Relaxed structures from a DFT study of Zr on Ga's site next to a vacancy of Ga in Ga2O3 (C2/m)

They can include metastable forms and reference structures, such as a clean host or a free molecule. Learned potentials proposed many of the starting structures, and made any amorphous part.

A periodic cell (Ga66O102Zr, net moment 2 μB), relaxed in HSE06:
169
Lattice="-3.3664 -4.563 -11.2802 -1.3865 -12.168 5.6401 -10.8923 6.084 -5.6401" pbc="T T T"
Ga -13.571 1.517 -15.246
O -13.1 -4.562 -13.484
O -13.099 -1.522 -13.482
O -13.103 1.519 -13.481
Ga -10.199 -3.029 -12.949
Ga -10.201 0.031 -12.939
O -9.226 -1.504 -12.653
O -9.222 -4.554 -12.641
Ga -13.436 -6.079 -12.341
Ga -13.437 -3.039 -12.331
Ga -13.427 0.003 -12.316
O -11.542 -6.094 -11.666
O -11.549 -3.041 -11.652
O -5.416 -4.561 -11.626
O -11.546 0.003 -11.641
O -13.595 -7.588 -10.888
O -7.458 -6.085 -10.934
O -13.587 -4.588 -10.894
O -7.466 -3.039 -10.918
O -13.601 -1.528 -10.91
Ga -11.683 -7.64 -10.278
Ga -11.688 -4.518 -10.276
Ga -11.717 -10.651 -10.219
Ga -5.575 -6.086 -10.228
Ga -5.578 -3.038 -10.224
Ga -11.717 -1.51 -10.214
Ga -11.698 1.528 -10.24
O -9.799 -7.603 -9.905
O -3.653 -6.092 -9.92
O -9.801 -4.561 -9.9
O -9.801 -1.503 -9.92
O -9.791 1.56 -9.901
Ga -8.803 -6.08 -9.651
Ga -8.807 -9.136 -9.64
Ga -8.816 -3.021 -9.638
Ga -8.821 0.03 -9.621
O -12.053 -12.168 -9.077
O -12.026 -9.111 -9.082
O -5.883 -7.614 -9.078
O -12.08 -6.081 -9.118
O -5.886 -4.562 -9.072
O -12.029 -3.049 -9.075
O -5.892 -1.516 -9.069
O -12.039 0.007 -9.073
O -12.104 3.007 -9.038
O -8.294 -9.165 -7.882
O -8.227 -6.086 -7.928
O -8.296 -3.006 -7.883
O -8.371 -12.16 -7.839
O -8.361 -0.006 -7.847
Ga -5.454 -13.678 -7.28
Ga -5.459 -10.65 -7.301
Ga -11.59 -9.044 -7.295
Ga -5.417 -7.61 -7.305
Ga -5.414 -4.561 -7.301
Ga -11.587 -3.121 -7.292
Ga -5.437 -1.511 -7.291
Ga -11.58 -0.029 -7.299
Ga -11.584 3.022 -7.283
O -4.459 -12.165 -6.997
O -10.615 -10.607 -7.023
O -4.45 -9.14 -7.007
O -10.505 -7.605 -6.989
O -4.44 -6.088 -7.016
O -10.505 -4.564 -6.989
O -4.445 -3.033 -7.013
O -10.609 -1.56 -7.019
O -10.599 1.503 -7
O -10.599 4.561 -7.02
Ga -8.569 -7.628 -6.788
Ga -8.57 -4.543 -6.791
Ga -8.697 -13.68 -6.683
Ga -8.708 -10.642 -6.672
Ga -2.537 -3.043 -6.679
Ga -8.702 -1.527 -6.68
Ga -8.683 1.51 -6.706
O -6.802 -13.691 -5.997
O -6.798 -10.659 -6.001
O -12.95 -9.13 -6.005
O -6.764 -7.63 -6.018
O -6.766 -4.544 -6.02
O -6.794 -1.51 -6.008
O -6.799 1.529 -6.01
O -12.958 -6.08 -5.858
Zr -10.893 -6.083 -5.64
O -8.828 -6.087 -5.422
O -8.857 -12.167 -5.272
O -8.836 -9.135 -5.273
O -2.714 -4.573 -5.272
O -8.837 -3.037 -5.275
O -2.742 -1.539 -5.26
O -8.854 -0.002 -5.279
O -8.852 3.042 -5.268
Ga -6.961 -12.165 -4.589
Ga -6.966 -9.136 -4.589
Ga -7.024 -6.088 -4.593
Ga -6.971 -3.041 -4.601
Ga -6.974 -0.002 -4.604
Ga -6.963 3.039 -4.589
Ga -13.217 -7.624 -4.489
O -5.04 -15.209 -4.276
O -5.042 -12.167 -4.267
O -5.047 -9.13 -4.272
O -11.281 -7.603 -4.291
O -5.074 -6.084 -4.284
O -11.281 -4.563 -4.291
O -5.062 -3.05 -4.267
O -11.171 -1.561 -4.257
O -5.068 0.004 -4.264
O -11.174 1.504 -4.267
Ga -4.069 -13.689 -3.957
Ga -4.061 -10.644 -3.971
Ga -10.2 -9.047 -3.988
Ga -4.078 -7.596 -3.99
Ga -4.071 -4.572 -3.989
Ga -10.196 -3.124 -3.985
Ga -4.094 -1.522 -3.979
Ga -10.199 -0.031 -3.982
Ga -10.201 3.03 -3.971
O -7.286 -10.654 -3.423
O -7.297 -7.608 -3.442
O -7.307 -4.566 -3.446
O -7.297 -1.518 -3.439
O -7.301 1.522 -3.439
O -3.587 -13.686 -2.194
O -3.597 -10.643 -2.198
O -9.758 -9.119 -2.205
O -3.609 -7.598 -2.217
O -9.704 -6.086 -2.161
O -3.616 -4.567 -2.211
O -9.76 -3.056 -2.198
O -3.621 -1.521 -2.208
O -3.624 1.531 -2.202
Ga -6.833 -7.607 -1.669
Ga -6.826 -4.563 -1.683
Ga -6.829 -1.516 -1.674
Ga -6.816 -10.655 -1.65
O -5.82 -12.168 -1.356
O -5.848 -9.121 -1.368
O -5.853 -6.084 -1.373
O -11.988 -4.564 -1.375
O -5.854 -3.042 -1.364
Ga -3.928 -9.115 -1.051
Ga -3.933 -6.086 -1.051
Ga -3.93 -3.045 -1.056
Ga -3.933 0.003 -1.052
Ga -3.87 -12.164 -1.047
Ga -10.098 -7.649 -1.004
Ga -10.104 -4.527 -1.002
O -2.059 -9.116 -0.367
O -8.199 -7.58 -0.386
O -2.038 -6.085 -0.368
O -8.191 -4.579 -0.392
O -2.042 -3.044 -0.362
O -4.131 -10.622 0.378
O -4.097 -7.592 0.361
O -10.244 -6.074 0.386
O -4.092 -4.56 0.357
Ga -2.186 -7.61 1.032
Ga -2.198 -4.571 1.043
Ga -2.325 -10.623 1.148
O -6.445 -9.111 1.367
O -6.435 -6.086 1.357
Ga -5.477 -10.642 1.666
Ga -5.435 -7.601 1.661
O -2.601 -9.087 2.242
O -2.523 -6.091 2.199
O -2.668 -12.165 2.288
Ga -2.091 -12.171 4.011

A periodic cell (Ga66O102Zr, charge -2), relaxed in HSE06:
169
Lattice="-3.3664 -4.563 -11.2802 -1.3865 -12.168 5.6401 -10.8923 6.084 -5.6401" pbc="T T T"
Ga -13.593 1.512 -15.262
O -13.13 -4.549 -13.523
O -13.138 -1.505 -13.505
O -13.135 1.51 -13.484
Ga -10.195 -3.016 -12.948
Ga -10.199 0.05 -12.931
O -9.223 -4.53 -12.635
O -9.229 -1.487 -12.642
Ga -13.461 -6.088 -12.397
Ga -13.473 -3.025 -12.369
Ga -13.454 0.004 -12.317
O -11.602 -6.079 -11.74
O -11.581 -3.017 -11.687
O -5.384 -4.496 -11.624
O -11.549 0.002 -11.643
O -13.652 -7.623 -10.978
O -7.381 -6.079 -11.032
O -13.651 -4.539 -10.98
O -7.472 -3.03 -10.896
O -13.611 -1.509 -10.925
Ga -11.802 -7.647 -10.336
Ga -11.794 -4.516 -10.348
Ga -11.727 -10.635 -10.206
Ga -5.688 -6.076 -10.206
Ga -5.576 -3.047 -10.235
Ga -11.709 -1.523 -10.224
Ga -11.702 1.531 -10.247
O -9.928 -7.616 -9.851
O -3.711 -6.077 -9.914
O -9.925 -4.557 -9.859
O -9.794 -1.577 -9.897
O -9.784 1.487 -9.918
Ga -8.808 -9.032 -9.597
Ga -8.808 -3.143 -9.605
Ga -8.814 -0.05 -9.63
O -12.091 -6.079 -9.219
O -12.06 -12.156 -9.062
O -12.131 -9.124 -9.078
O -5.897 -7.623 -9.068
O -5.905 -4.544 -9.052
O -12.126 -3.036 -9.09
O -5.878 -1.509 -9.077
O -12.041 -0.002 -9.078
O -12.016 3.042 -9.098
Zr -10.2 -6.084 -8.46
O -8.34 -0.011 -7.859
O -8.358 -12.166 -7.842
O -8.274 -9.132 -7.83
O -8.269 -3.043 -7.843
O -8.309 -6.089 -7.701
Ga -5.468 -10.654 -7.316
Ga -11.592 -9.025 -7.316
Ga -5.466 -7.605 -7.299
Ga -5.451 -4.558 -7.289
Ga -11.591 -3.136 -7.324
Ga -5.42 -1.511 -7.298
Ga -11.579 -0.044 -7.302
Ga -11.59 3.011 -7.317
O -10.475 -7.61 -7.061
O -10.472 -4.551 -7.069
O -4.478 -12.178 -7.044
O -10.605 -10.591 -7.023
O -4.485 -9.13 -7.021
O -4.481 -6.088 -6.99
O -4.461 -3.045 -7.009
O -10.596 -1.573 -7.036
O -10.586 1.486 -7.03
O -10.606 4.536 -7.001
Ga -8.698 -13.699 -6.673
Ga -8.69 -10.644 -6.696
Ga -2.545 -3.037 -6.686
Ga -8.673 -1.533 -6.714
Ga -8.679 1.508 -6.695
Ga -8.606 -7.652 -6.572
Ga -8.598 -4.52 -6.585
O -6.797 -13.676 -6.014
O -6.789 -10.659 -5.995
O -12.928 -9.137 -6.024
O -6.777 -1.504 -6.006
O -6.789 1.523 -6.009
O -6.749 -7.628 -5.94
O -13.018 -6.088 -5.888
O -6.748 -4.545 -5.942
O -8.851 -12.17 -5.277
O -2.71 -4.576 -5.267
O -8.814 -3.022 -5.252
O -2.737 -1.587 -5.297
O -8.839 -0.004 -5.293
O -8.857 3.04 -5.271
O -8.819 -9.15 -5.233
O -8.797 -6.089 -5.18
Ga -6.946 -12.172 -4.604
Ga -6.927 -9.142 -4.552
Ga -13.104 -7.558 -4.635
Ga -6.929 -3.019 -4.555
Ga -6.944 0.008 -4.6
Ga -6.968 3.055 -4.586
Ga -6.939 -6.08 -4.524
O -5.046 -15.207 -4.272
O -5.026 -12.164 -4.29
O -5.023 -9.122 -4.259
O -11.176 -7.637 -4.285
O -11.18 -4.57 -4.294
O -5.038 -3.035 -4.261
O -11.174 -1.524 -4.299
O -5.041 0.027 -4.279
O -11.182 1.518 -4.288
O -5.029 -6.073 -4.237
Ga -4.056 -13.694 -3.992
Ga -4.041 -10.647 -3.981
Ga -10.205 -9.151 -3.972
Ga -4.039 -7.598 -3.965
Ga -10.227 -6.102 -4.006
Ga -4.041 -4.544 -3.956
Ga -10.209 -3.054 -4.009
Ga -4.049 -1.501 -4.006
Ga -10.197 0.002 -4.017
Ga -10.237 3.061 -4.003
O -7.262 -10.663 -3.416
O -7.27 -7.618 -3.397
O -7.277 -4.545 -3.4
O -7.265 -1.497 -3.423
O -7.297 1.533 -3.44
O -3.574 -1.509 -2.26
O -3.602 -13.708 -2.229
O -3.61 -10.628 -2.212
O -9.736 -9.137 -2.2
O -3.618 -7.591 -2.186
O -9.768 -6.107 -2.217
O -3.616 -4.541 -2.179
O -9.756 -3.06 -2.24
O -3.631 1.522 -2.183
Ga -6.796 -10.666 -1.637
Ga -6.836 -7.607 -1.623
Ga -6.824 -4.55 -1.631
Ga -6.806 -1.502 -1.634
O -5.797 -12.175 -1.366
O -5.851 -9.123 -1.352
O -11.996 -4.57 -1.379
O -5.859 -6.081 -1.341
O -5.853 -3.035 -1.346
Ga -3.82 -12.175 -1.074
Ga -10.105 -4.586 -1.086
Ga -3.933 -9.127 -1.027
Ga -10.089 -7.612 -1.04
Ga -3.939 -6.061 -1.027
Ga -3.925 -2.976 -1.005
Ga -3.929 -0.047 -1.006
O -2.034 -9.124 -0.385
O -2.037 -6.102 -0.374
O -8.22 -4.582 -0.389
O -2.007 -3.114 -0.375
O -8.194 -7.601 -0.347
O -4.134 -10.574 0.375
O -4.104 -7.587 0.373
O -10.257 -6.101 0.366
O -4.107 -4.565 0.384
Ga -2.216 -10.712 1.005
Ga -2.202 -7.627 1.027
Ga -2.208 -4.561 1.027
O -6.447 -9.091 1.39
O -6.437 -6.031 1.396
Ga -5.444 -10.616 1.677
Ga -5.454 -7.561 1.662
O -2.525 -9.148 2.179
O -2.523 -6.098 2.186
O -2.567 -12.179 2.26
Ga -2.092 -12.187 4.006
Ga -2.1 -9.144 3.955

A periodic cell (Ga66O102Zr, net moment 2 μB), relaxed in DD-r2SCAN (26.5% exact exchange):
169
Lattice="-3.3153 -4.5262 -11.2031 -1.3831 -12.0698 5.6015 -10.7797 6.0349 -5.6015" pbc="T T T"
Ga -13.411 1.503 -15.144
O -12.943 -4.527 -13.39
O -12.943 -1.51 -13.39
O -12.948 1.506 -13.392
Ga -10.086 -3.003 -12.86
Ga -10.087 0.032 -12.852
O -9.111 -4.516 -12.555
O -9.115 -1.49 -12.569
Ga -13.286 -6.03 -12.252
Ga -13.286 -3.015 -12.245
Ga -13.275 0.002 -12.233
O -11.409 -6.044 -11.574
O -11.416 -3.016 -11.567
O -11.413 0.003 -11.558
O -5.343 -4.525 -11.544
O -7.371 -6.037 -10.861
O -13.449 -7.526 -10.816
O -13.441 -4.552 -10.82
O -7.379 -3.015 -10.846
O -13.456 -1.516 -10.839
Ga -11.59 -10.566 -10.153
Ga -11.556 -7.579 -10.205
Ga -5.505 -6.038 -10.159
Ga -11.561 -4.482 -10.201
Ga -5.509 -3.014 -10.155
Ga -11.572 1.515 -10.171
Ga -11.59 -1.498 -10.146
O -3.602 -6.045 -9.85
O -9.691 -7.543 -9.832
O -9.692 -4.524 -9.827
O -9.693 -1.491 -9.849
O -9.682 1.548 -9.83
Ga -8.702 -9.064 -9.572
Ga -8.699 -6.032 -9.582
Ga -8.711 -2.996 -9.57
Ga -8.716 0.03 -9.554
O -11.933 -12.069 -9.015
O -11.908 -9.041 -9.021
O -5.818 -7.554 -9.015
O -11.953 -6.034 -9.041
O -5.822 -4.526 -9.01
O -11.909 -3.023 -9.012
O -5.828 -1.504 -9.007
O -11.917 0.007 -9.011
O -11.984 2.98 -8.975
O -8.125 -6.038 -7.871
O -8.271 -12.062 -7.785
O -8.191 -9.093 -7.828
O -8.193 -2.98 -7.828
O -8.261 -0.007 -7.793
Ga -5.4 -10.565 -7.251
Ga -5.355 -7.55 -7.255
Ga -5.353 -4.526 -7.252
Ga -5.395 -13.567 -7.231
Ga -11.476 -8.97 -7.248
Ga -11.471 -3.097 -7.244
Ga -5.379 -1.5 -7.241
Ga -11.462 -0.03 -7.25
Ga -11.467 2.996 -7.234
O -4.402 -12.067 -6.951
O -10.502 -10.52 -6.978
O -4.391 -9.069 -6.961
O -4.382 -6.04 -6.971
O -4.39 -3.01 -6.969
O -10.495 -1.549 -6.974
O -10.485 1.491 -6.955
O -10.486 4.524 -6.976
O -10.388 -7.548 -6.949
O -10.387 -4.523 -6.948
Ga -8.47 -7.57 -6.74
Ga -8.47 -4.505 -6.743
Ga -8.588 1.497 -6.658
Ga -8.602 -13.57 -6.637
Ga -8.613 -10.556 -6.625
Ga -2.501 -3.019 -6.634
Ga -8.606 -1.515 -6.633
O -6.725 -13.581 -5.952
O -6.721 -10.574 -5.956
O -12.815 -9.056 -5.96
O -6.682 -7.571 -5.972
O -6.685 -4.506 -5.973
O -6.717 -1.498 -5.961
O -6.722 1.516 -5.964
O -12.835 -6.031 -5.818
Zr -10.78 -6.035 -5.601
O -8.726 -6.039 -5.384
O -8.767 -12.068 -5.239
O -8.744 -9.06 -5.241
O -2.681 -4.537 -5.241
O -8.745 -3.014 -5.242
O -2.713 -1.529 -5.229
O -8.764 -0.003 -5.246
O -8.762 3.016 -5.237
Ga -6.89 -12.067 -4.558
Ga -6.892 -9.062 -4.558
Ga -6.947 -6.038 -4.558
Ga -6.897 -3.016 -4.568
Ga -6.902 -0.002 -4.571
Ga -6.892 3.015 -4.559
Ga -13.091 -7.565 -4.459
O -11.174 -7.546 -4.254
O -5.019 -6.034 -4.252
O -11.173 -4.522 -4.253
O -4.988 -15.089 -4.247
O -4.989 -12.07 -4.237
O -4.993 -9.056 -4.241
O -5.008 -3.025 -4.233
O -11.059 -1.55 -4.224
O -5.016 0.005 -4.231
O -11.063 1.49 -4.235
Ga -10.089 -8.973 -3.958
Ga -4.026 -7.535 -3.962
Ga -4.019 -4.535 -3.961
Ga -10.085 -3.1 -3.954
Ga -10.091 -0.033 -3.951
Ga -4.02 -13.58 -3.932
Ga -4.012 -10.558 -3.945
Ga -4.045 -1.509 -3.95
Ga -10.092 3.003 -3.943
O -7.218 -10.568 -3.399
O -7.227 -7.548 -3.415
O -7.237 -4.528 -3.419
O -7.23 -1.506 -3.412
O -7.235 1.51 -3.414
O -3.544 -13.577 -2.182
O -3.554 -10.557 -2.185
O -9.652 -9.047 -2.19
O -3.563 -7.537 -2.202
O -9.608 -6.036 -2.161
O -3.57 -4.531 -2.195
O -9.653 -3.029 -2.181
O -3.576 -1.509 -2.192
O -3.58 1.519 -2.187
Ga -6.769 -7.547 -1.656
Ga -6.761 -4.525 -1.668
Ga -6.767 -1.503 -1.659
Ga -6.755 -10.57 -1.638
O -5.788 -9.049 -1.36
O -5.792 -6.035 -1.364
O -11.87 -4.527 -1.37
O -5.794 -3.016 -1.353
O -5.762 -12.071 -1.349
Ga -3.834 -12.066 -1.042
Ga -3.889 -9.043 -1.043
Ga -10 -7.587 -1.001
Ga -3.891 -6.037 -1.042
Ga -10.004 -4.491 -0.998
Ga -3.889 -3.021 -1.047
Ga -3.893 0.003 -1.043
O -2.037 -9.045 -0.36
O -8.12 -7.518 -0.382
O -2.014 -6.037 -0.362
O -8.112 -4.544 -0.386
O -2.019 -3.02 -0.356
O -4.099 -10.534 0.372
O -4.061 -7.531 0.356
O -10.151 -6.026 0.372
O -4.056 -4.524 0.352
Ga -2.168 -7.549 1.025
Ga -2.179 -4.535 1.036
Ga -2.311 -10.535 1.139
O -6.39 -9.036 1.36
O -6.379 -6.038 1.35
Ga -5.427 -10.555 1.655
Ga -5.381 -7.54 1.65
O -2.59 -9.012 2.227
O -2.51 -6.043 2.185
O -2.656 -12.067 2.27
Ga -2.083 -12.072 3.981

A periodic cell (Ga66O102Zr, charge -2), relaxed in DD-r2SCAN (26.5% exact exchange):
169
Lattice="-3.3153 -4.5262 -11.2031 -1.3831 -12.0698 5.6015 -10.7797 6.0349 -5.6015" pbc="T T T"
Ga -13.435 1.499 -15.159
O -12.976 -4.513 -13.431
O -12.984 -1.492 -13.415
O -12.98 1.496 -13.393
Ga -10.082 -2.99 -12.86
Ga -10.085 0.052 -12.843
O -9.112 -4.491 -12.554
O -9.118 -1.473 -12.558
Ga -13.314 -6.039 -12.312
Ga -13.324 -3 -12.286
Ga -13.304 0.004 -12.233
O -11.471 -6.031 -11.655
O -11.45 -2.992 -11.605
O -11.418 0 -11.561
O -5.314 -4.464 -11.541
O -7.304 -6.03 -10.952
O -13.509 -7.563 -10.909
O -13.508 -4.503 -10.911
O -13.465 -1.498 -10.855
O -7.383 -3.003 -10.825
Ga -11.678 -7.586 -10.268
Ga -11.67 -4.479 -10.28
Ga -5.507 -3.021 -10.164
Ga -11.582 -1.512 -10.157
Ga -11.576 1.518 -10.177
Ga -11.599 -10.55 -10.138
Ga -5.621 -6.028 -10.133
O -9.695 -10.508 -9.814
O -9.821 -7.561 -9.79
O -3.663 -6.028 -9.845
O -9.818 -4.516 -9.797
O -9.686 -1.567 -9.826
O -9.677 1.473 -9.847
Ga -8.709 -0.052 -9.562
Ga -8.701 -8.958 -9.53
Ga -8.7 -3.119 -9.538
O -11.976 -6.03 -9.157
O -11.936 -12.058 -9
O -12.008 -9.05 -9.016
O -5.832 -7.564 -9.004
O -5.84 -4.505 -8.988
O -12.004 -3.012 -9.028
O -5.814 -1.497 -9.012
O -11.92 -0.004 -9.016
O -11.896 3.016 -9.035
Zr -10.088 -6.035 -8.402
O -8.258 -12.066 -7.788
O -8.174 -9.058 -7.775
O -8.169 -3.02 -7.787
O -8.241 -0.012 -7.804
O -8.2 -6.04 -7.647
Ga -5.41 -10.568 -7.265
Ga -11.478 -8.95 -7.266
Ga -11.477 -3.112 -7.273
Ga -11.462 -0.044 -7.252
Ga -11.476 2.987 -7.267
Ga -5.408 -7.543 -7.248
Ga -5.392 -4.522 -7.238
Ga -5.359 -1.499 -7.246
O -4.424 -12.081 -6.999
O -10.492 -10.503 -6.977
O -4.43 -9.057 -6.976
O -10.36 -7.554 -7.007
O -10.356 -4.51 -7.014
O -4.405 -3.021 -6.961
O -10.482 -1.562 -6.99
O -10.474 1.475 -6.984
O -10.493 4.499 -6.957
O -4.425 -6.039 -6.944
Ga -8.578 -1.52 -6.665
Ga -8.602 -13.587 -6.627
Ga -8.595 -10.558 -6.647
Ga -2.508 -3.014 -6.64
Ga -8.584 1.496 -6.647
Ga -8.508 -7.591 -6.524
Ga -8.499 -4.483 -6.535
O -6.72 -13.565 -5.967
O -12.794 -9.066 -5.979
O -6.699 -1.491 -5.959
O -6.712 1.511 -5.963
O -6.712 -10.572 -5.949
O -6.67 -7.567 -5.892
O -12.874 -6.04 -5.852
O -6.669 -4.507 -5.895
O -2.701 -1.571 -5.263
O -8.749 -0.005 -5.26
O -8.76 -12.07 -5.243
O -8.727 -9.078 -5.199
O -2.678 -4.539 -5.235
O -8.721 -2.996 -5.217
O -8.767 3.015 -5.239
O -8.706 -6.039 -5.149
Ga -6.874 -12.074 -4.57
Ga -12.971 -7.499 -4.606
Ga -6.872 0.008 -4.566
Ga -6.895 3.03 -4.555
Ga -6.854 -9.07 -4.518
Ga -6.864 -6.03 -4.492
Ga -6.855 -2.993 -4.52
O -4.973 -12.066 -4.258
O -11.066 -7.579 -4.25
O -11.069 -4.532 -4.259
O -11.064 -1.512 -4.267
O -11.071 1.505 -4.256
O -4.993 -15.083 -4.241
O -4.968 -9.048 -4.226
O -4.974 -6.024 -4.203
O -4.981 -3.007 -4.226
O -4.986 0.027 -4.245
Ga -4.006 -13.583 -3.965
Ga -3.99 -10.562 -3.954
Ga -10.122 -6.055 -3.981
Ga -10.101 -3.029 -3.982
Ga -3.995 -1.487 -3.975
Ga -10.089 0.002 -3.99
Ga -10.131 3.037 -3.977
Ga -10.096 -9.08 -3.944
Ga -3.988 -7.536 -3.937
Ga -3.989 -4.506 -3.927
O -7.194 -10.577 -3.389
O -7.202 -7.557 -3.372
O -7.209 -4.508 -3.376
O -7.198 -1.484 -3.396
O -7.231 1.521 -3.416
O -3.558 -13.6 -2.214
O -3.566 -10.541 -2.198
O -9.631 -9.064 -2.185
O -3.571 -7.529 -2.172
O -9.664 -6.06 -2.204
O -3.568 -4.504 -2.163
O -9.653 -3.036 -2.225
O -3.528 -1.497 -2.239
O -3.583 1.51 -2.167
Ga -6.731 -10.581 -1.623
Ga -6.773 -7.546 -1.611
Ga -6.762 -4.515 -1.619
Ga -6.741 -1.489 -1.62
O -5.735 -12.077 -1.357
O -11.881 -4.537 -1.374
O -5.791 -9.049 -1.344
O -5.799 -6.032 -1.334
O -5.793 -3.012 -1.342
Ga -3.777 -12.077 -1.069
Ga -10.008 -4.551 -1.08
Ga -3.892 -9.053 -1.02
Ga -9.99 -7.551 -1.034
Ga -3.897 -6.013 -1.02
Ga -3.888 -2.953 -0.993
Ga -3.892 -0.045 -0.995
O -2.013 -9.049 -0.377
O -2.015 -6.052 -0.367
O -8.141 -4.548 -0.384
O -1.988 -3.085 -0.366
O -8.114 -7.539 -0.341
O -4.095 -10.494 0.367
O -4.068 -7.527 0.368
O -10.164 -6.052 0.359
O -4.07 -4.529 0.378
Ga -2.195 -10.625 0.994
Ga -2.186 -7.566 1.021
Ga -2.19 -4.525 1.021
O -6.389 -9.019 1.384
Ga -5.387 -10.531 1.667
Ga -5.4 -7.5 1.651
O -2.554 -12.082 2.24
O -2.515 -9.075 2.164
O -2.512 -6.049 2.173
Ga -2.094 -9.073 3.928
Ga -2.088 -12.092 3.976

A periodic cell (Ga66O102Zr, net moment 2 μB), relaxed in r2SCAN:
169
Lattice="-3.3555 -4.5596 -11.2827 -1.3864 -12.1589 5.6413 -10.8701 6.0794 -5.6413" pbc="T T T"
Ga -13.534 1.515 -15.248
O -13.053 -4.561 -13.484
O -13.05 -1.521 -13.485
O -13.055 1.518 -13.485
Ga -10.182 -3.027 -12.952
Ga -10.181 0.031 -12.946
O -9.202 -1.503 -12.661
O -9.197 -4.551 -12.648
Ga -13.403 -6.077 -12.34
Ga -13.402 -3.038 -12.333
Ga -13.394 0.002 -12.321
O -11.512 -6.089 -11.659
O -5.398 -4.558 -11.624
O -11.519 -3.04 -11.644
O -11.516 0.003 -11.638
O -13.569 -7.58 -10.897
O -7.442 -6.081 -10.94
O -13.561 -4.588 -10.898
O -7.45 -3.037 -10.926
O -13.574 -1.528 -10.919
Ga -11.662 -7.625 -10.267
Ga -11.664 -4.524 -10.264
Ga -11.694 -10.641 -10.224
Ga -5.561 -6.082 -10.23
Ga -5.564 -3.036 -10.226
Ga -11.691 -1.512 -10.217
Ga -11.673 1.525 -10.242
O -9.777 -7.599 -9.902
O -3.643 -6.088 -9.917
O -9.778 -4.557 -9.896
O -9.78 -1.502 -9.916
O -9.77 1.56 -9.899
Ga -8.782 -9.131 -9.639
Ga -8.779 -6.077 -9.647
Ga -8.79 -3.018 -9.636
Ga -8.796 0.03 -9.619
O -12.045 -12.158 -9.08
O -12.021 -9.105 -9.084
O -5.884 -7.609 -9.079
O -12.066 -6.077 -9.109
O -5.889 -4.559 -9.074
O -12.023 -3.046 -9.075
O -5.896 -1.515 -9.071
O -12.03 0.005 -9.075
O -12.097 3.001 -9.04
O -8.257 -9.161 -7.884
O -8.192 -6.083 -7.925
O -8.258 -3.002 -7.883
O -8.337 -12.152 -7.84
O -8.326 -0.005 -7.848
Ga -5.445 -13.667 -7.284
Ga -5.45 -10.642 -7.304
Ga -11.573 -9.038 -7.301
Ga -5.405 -7.605 -7.309
Ga -5.404 -4.559 -7.306
Ga -11.569 -3.119 -7.297
Ga -5.43 -1.51 -7.295
Ga -11.56 -0.03 -7.304
Ga -11.565 3.018 -7.287
O -4.445 -12.156 -7.002
O -10.592 -10.598 -7.03
O -4.434 -9.135 -7.011
O -10.483 -7.599 -7.006
O -4.425 -6.083 -7.022
O -10.483 -4.561 -7.005
O -4.433 -3.031 -7.02
O -10.585 -1.56 -7.025
O -10.575 1.502 -7.007
O -10.578 4.557 -7.027
Ga -8.547 -7.626 -6.789
Ga -8.548 -4.538 -6.792
Ga -8.677 -13.671 -6.685
Ga -8.688 -10.635 -6.675
Ga -2.529 -3.041 -6.682
Ga -8.682 -1.525 -6.681
Ga -8.664 1.512 -6.706
O -6.785 -13.68 -5.992
O -6.78 -10.651 -5.997
O -12.92 -9.12 -5.998
O -6.742 -7.625 -6.013
O -6.745 -4.542 -6.014
O -6.777 -1.51 -6.002
O -6.781 1.528 -6.004
O -12.936 -6.076 -5.863
Zr -10.871 -6.079 -5.641
O -8.806 -6.083 -5.419
O -8.842 -12.157 -5.279
O -8.821 -9.124 -5.282
O -2.708 -4.569 -5.28
O -8.821 -3.039 -5.284
O -2.74 -1.538 -5.268
O -8.84 -0.003 -5.285
O -8.836 3.04 -5.279
Ga -6.949 -12.157 -4.589
Ga -6.95 -9.129 -4.59
Ga -7.007 -6.083 -4.592
Ga -6.956 -3.039 -4.6
Ga -6.962 -0.002 -4.603
Ga -6.953 3.037 -4.59
Ga -13.194 -7.621 -4.49
O -5.032 -15.198 -4.273
O -5.035 -12.159 -4.263
O -5.036 -9.124 -4.268
O -11.259 -7.598 -4.277
O -5.063 -6.08 -4.28
O -11.259 -4.56 -4.276
O -5.052 -3.048 -4.262
O -11.149 -1.561 -4.252
O -5.06 0.004 -4.259
O -11.153 1.503 -4.262
Ga -4.055 -13.679 -3.957
Ga -4.048 -10.638 -3.968
Ga -10.172 -9.04 -3.985
Ga -4.062 -7.591 -3.988
Ga -4.055 -4.569 -3.986
Ga -10.168 -3.122 -3.981
Ga -4.081 -1.521 -3.976
Ga -10.174 -0.031 -3.977
Ga -10.173 3.027 -3.971
O -7.289 -10.645 -3.424
O -7.296 -7.603 -3.443
O -7.306 -4.561 -3.445
O -7.3 -1.518 -3.438
O -7.305 1.521 -3.438
O -3.565 -13.677 -2.196
O -3.575 -10.635 -2.198
O -9.719 -9.113 -2.207
O -3.582 -7.594 -2.217
O -9.676 -6.082 -2.173
O -3.59 -4.565 -2.21
O -9.721 -3.054 -2.198
O -3.596 -1.521 -2.208
O -3.601 1.53 -2.203
Ga -6.81 -10.647 -1.653
Ga -6.823 -7.601 -1.673
Ga -6.817 -4.559 -1.683
Ga -6.821 -1.516 -1.675
O -5.809 -12.159 -1.361
O -5.835 -9.115 -1.372
O -5.837 -6.079 -1.377
O -11.964 -4.56 -1.38
O -5.84 -3.04 -1.367
Ga -3.921 -9.109 -1.05
Ga -3.923 -6.082 -1.051
Ga -3.921 -3.044 -1.056
Ga -3.924 0.002 -1.052
Ga -3.865 -12.156 -1.048
Ga -10.077 -7.635 -1.018
Ga -10.079 -4.534 -1.014
O -2.051 -9.114 -0.358
O -8.181 -7.571 -0.384
O -2.029 -6.081 -0.362
O -8.173 -4.579 -0.385
O -2.035 -3.042 -0.356
O -4.129 -10.613 0.372
O -4.091 -7.588 0.356
O -10.229 -6.07 0.378
O -4.087 -4.558 0.352
Ga -2.183 -7.603 1.034
Ga -2.194 -4.568 1.045
Ga -2.325 -10.612 1.149
O -6.438 -9.103 1.371
O -6.426 -6.082 1.362
Ga -5.466 -10.633 1.669
Ga -5.422 -7.596 1.663
O -2.615 -9.078 2.243
O -2.534 -6.087 2.2
O -2.679 -12.156 2.285
Ga -2.093 -12.161 4.007
